We ran rev-vdW-DF2 on solid Al(hfac)3 (molecular crystal, space group P21/c, 4 formula units per primitive cell, hypothetical packing copied from the Cr analogue) (remark: this method missed its lab check on differences between like compounds) and found that its vibrational zero-point energy of the vapour relative to the solid is -4.0 kJ mol⁻¹.

We ran ωB97M-V//ωB97X-D3(BJ) on the gas-phase dissociative ionization e⁻ + C2F5CH2OH → CF3CF2CH2O + H⁺ + 2 e⁻ (parent molecule: 2,2,3,3,3-pentafluoro-1-propanol) and found that its thermochemical threshold at 0 K is 17.92 eV.

We ran PBE0-D3(BJ)//ωB97X-D3(BJ) on dissociative electron attachment to gas-phase OsO₂F₂ yielding O⁻ and OsOF₂ (remark: not checked against measurements) and found that its thermochemical threshold at 0 K is 3.28 eV.

When OH-covered bixbyite-type Y₂O₃(111) with 3.1 nm⁻² bridge-bonded OH, after one-for-one Cl-for-OH exchange of 0.5 OH nm⁻² (surface unit cell of 1.94 nm²) is calculated with r2SCAN+rVV10, the no. of broken back bonds (whole cell) is 0.0.

We ran r2SCAN+rVV10//rev-vdW-DF2 on the CoSi(100) surface reaction SiHN(C(CH₃)(NCH(CH₃)₂))(CH(CH₃)₂) → SiN(C(CH₃)(NCH(CH₃)₂))(CH(CH₃)₂) + H (Co/Si termination, all species adsorbed) (remark: not checked against measurements; the slab's lower magnetic state isn't used) and found that its surface reaction energy ΔE, each adsorbate in its own cell is 0.21 eV.

We ran r2SCAN+rVV10//rev-vdW-DF2 on the dissociation of adsorbed CH₃C(O)NCH₂ into adsorbed CH₃C(O)NCH and H on Ru(0001) (remark: not checked against measurements) and found that its surface reaction energy ΔE, each adsorbate in its own cell is -0.09 eV.

We ran RPBE ΔSCF on r2SCAN+rVV10 geometries on a surface Pd atom (bonded to 9 Pd, and to O of the adsorbate; 0.1 Å above the adsorbate-free surface's top heavy atom) beside the adsorbed product of the step MoO2Cl2 → MoO2Cl* + Cl* on clean Pd(111) surface (coverage = 0.95/nm2) (remark: its lab check passed, but had no case like this; the product may have lower forms) and found that its Pd 3d5/2 core-level binding energy relative to E_F (calibrated against one experimental peak) is 335.03 eV and its Pd 3d5/2 chemical shift referenced to the substrate's own Pd 3d5/2 line is -0.05 eV.

When Bi₅K₆Zn [Pmmn, No. 59] (r2SCAN-relaxed structure, a < c < b) is calculated with r2SCAN meta-GGA (remark: without dispersion, so weakly bound layers or chains may lie too far apart; its Fermi surface is small, so slight doping could change this greatly), the v_F (Fermi-surface average) is 3.50 ×10⁵ m/s.

We ran r2SCAN+rVV10 on O₃ adsorbed on hydroxylated wurtzite ZnO(101̄0), with 3.0 terminal OH, 3.0 bridging OH and 3.0 H₂O per nm² (molecular adsorption, coverage 0.75 nm⁻²) (remark: the gap nearly closes, so it's sensitive to the cell and method) and found that its minimum non-bonding separation of adsorbate O from surface Zn is 2.69 Å and its largest change in O-O bond length on adsorption is 0.020 Å.

When gaseous Mg(SH)2⁻ (doublet, anion of: bis(sulfanyl)magnesium) is calculated with ωB97X-D3(BJ), the Hirshfeld partial charge on magnesium is -0.02 e, the sum of Hirshfeld atomic charges within each sulfanyl group is -0.49 e, the integrated spin density on the Mg atom (Hirshfeld partitioning) is 0.85 and the Hirshfeld spin population on each sulfanyl ligand is 0.08.

We ran r2SCAN meta-GGA on O-deficient, Ba-doped monoclinic HfO₂ (P21/c), 9.38% of cation sites holding Ba and 4.69% of O sites empty for charge neutrality (fully relaxed, single Hf₂₉Ba₃O₆₁ SQS) (remark: not checked against measurements) and found that its average high-frequency dielectric constant ε_∞ is 4.48.

When a freestanding 1.3-nm-thick (110)-oriented thin film of Al₃Sc [Pm3̄m, No. 221] (9-layer slab, Al-terminated on both sides) is calculated with r2SCAN meta-GGA, the N(E_F) is 0.403 states/(eV atom).

We ran B2GP-PLYP-D3(BJ)//ωB97X-D3(BJ) on the gas-phase dissociation Ru(allyl)2(CO)2 → Ru(allyl)2(CO) + CO (remark: not checked against measurements) and found that its 0 K bond dissociation energy is 1.74 eV.

When Ti replacing Mo in 2H-MoSe₂ is calculated with r2SCAN+rVV10 with HSE06 band edges (remark: such peaks were too low in GaN; this method missed its lab check on levels), the emission peak energy for radiative hole capture in charge state -2 is 0.75 eV.

When a Si atom (in C6H15NSi; bonded to H and N, and to 2 Ru and Al of the surface) of reacted SiH3(NiPr2) (split into C6H15NSi (on Al and Ru) and 2 × H (on Ru)) on bare RuAl(110) (coverage 1.00 per nm²) is calculated with r2SCAN ΔSCF on r2SCAN+rVV10 geometries (remark: its lab check passed, but had no case like this; other products may be lower), the Si 2p3/2 core-level binding energy relative to E_F (calibrated against one experimental peak) is 99.77 eV.

We ran r2SCAN-D4//ωB97X-D3(BJ) on gaseous HfCl2I (name: dichloroiodohafnium) (remark: not checked against measurements; probably a little low, as the bonds to iodine come out too short) and found that its vertical electron affinity is 1.10 eV and its anion vertical electron detachment energy (VEDE) is 1.23 eV.

We ran r2SCAN+rVV10//rev-vdW-DF2 on the surface reaction C5H5* → cyclo[CCHCHCHCH]* + H* on CoSi₂(111) (Si termination) (remark: the same calculation in rev-vdW-DF2 missed its lab check) and found that its activation barrier relative to the adsorbed reactant is 0.95 eV.

We ran PBEsol + a Boltzmann size-effect model on MgCu2 [Fd-3m] (averaged over orientations, single crystal with fully diffuse surfaces) (remark: not checked against measurements; its bulk resistivity comes from a calculation that missed its lab check) and found that its electrical resistivity as a 5 nm thin film at 295 K is 11.9 μΩ·cm, its electrical resistivity as a 10 nm thin film at 295 K is 8.38 μΩ·cm, its electrical resistivity as a 20 nm thin film at 295 K is 6.41 μΩ·cm and its electrical resistivity as a 50 nm thin film at 295 K is 5.16 μΩ·cm.

We ran r2SCAN+rVV10 on a surface O atom (bonded to 2 Si, and to Al of the adsorbate; 2.8 Å below the adsorbate-free surface's top heavy atom) beside the adsorbed product of the step O-H* + (O)2AlCl* → (O)3Al* + HCl (earlier: AlCl3 monomer binds at O-H and loses Cl as HCl, then the grafted group loses Cl as HCl to another O-H) on amorphous SiO₂ surface at a coverage of 4.1 OH per nm² (coverage = 0.69/nm2) (remark: one small patch, and a learned potential made the glass; the surface is metastable, as it has a lower form; the product may have lower forms) and found that its minimum O–Si bond length is 1.64 Å, its O-Si bond length (max) is 1.69 Å and its oxygen–aluminum bond distance to the adsorbate is 2.11 Å.

When an In atom (bonded to 5 O; 2.85 Å from the defect) at interstitial H (charge -1; as H on metal; nearest metals In at 1.8 Å, In at 2.9 Å, Zn at 3.3 Å, In at 3.4 Å and Zn at 3.5 Å) in low-density a-InGaZnO₄ (ρ = 5.24 g/cm³) is calculated with LAK on r2SCAN geometries (remark: such values missed their lab check, which had only other elements; a learned potential made the glass; usually not the lowest form at this charge), the ¹¹⁵In nuclear quadrupole coupling constant (C_Q) is 292 MHz.

When one NH3 molecule in hydrogenated a-SiC containing 42 atom % H (Si₄₀C₄₄H₆₀ supercell) is calculated with r2SCAN+rVV10 (remark: not checked against measurements; the glass is a bond-switching model), the median over 5 cells of the minimum solution energy (relative to the free gas, negative if bound) is -0.37 eV and the ZPE-corrected solution energy at the most stable site (relative to the free gas, negative if bound, median of 5 cells) is -0.25 eV.

We ran one-shot HSE06 on r2SCAN+rVV10 orbitals and geometries on a substrate-free film with 6 layers of cations cut parallel to (100) from a theta-phase Al₂O₃ crystal (C2/m) (lattice allowed to relax in the film plane, areas evaluated as cut, nothing adsorbed, axes of the 11.8 × 2.9 × 5.6 Å cell) (remark: not checked against measurements; the k-mesh can miss a band edge) and found that its EA (bulk band edge, mean of both faces) is 1.31 eV.

We ran scalar-relativistic r2SCAN on a free pair of neutral beryllium and indium atoms (ΔE = E_pair − ΣE_atom, lowest electronic state identified) (remark: not checked against measurements) and found that its interatomic potential at 0.125 Å is 8974.5 eV, its interatomic potential at 0.15 Å is 6532.0 eV, its interatomic potential at 0.2 Å is 3879.4 eV, its interatomic potential at 0.25 Å is 2474.9 eV, its interatomic potential at 0.3 Å is 1634.8 eV and its interatomic potential at 0.35 Å is 1118.5 eV.

When CHCHCH adsorbed on the Hf/N-terminated HfN(100) surface is calculated with rev-vdW-DF2 (remark: this method missed its lab check; the program warned about an electronic state), the formation energy (reference species: CH₄(g), H₂(g)) is 3.26 eV.